Calculated properties

compound & symmetry & case & method & result \\
\hline
SrLaAuSTe$_{2}$ & Cmcm, orthorhombic & neutral V$_{Au}$ center, 36-atom cell, chemical potentials of the pure elements & r²SCAN & E$_{form}$ 0.5 eV \\
CoOsF6 & R-3 & - & r²SCAN & max. atomic spin moment m$_{s}$ 2.710 Bohr magnetons \\
VPt9Pd2 & P4/mmm & Ni substituting for Pt (site 4 of 4), 1 in 36 & GGA-PBEsol & mean density of states in a window of roughly ±0.4 eV centred on E$_{F}$ 1.298 states/eV per atom \\
Y$_{3}$Sc$_{2}$AlIn$_{2}$N$_{8}$ & P2/m, monoclinic & - & MACE-MPA-0 (machine-learned potential) & cell volume per atom 13 Å^3/atom \\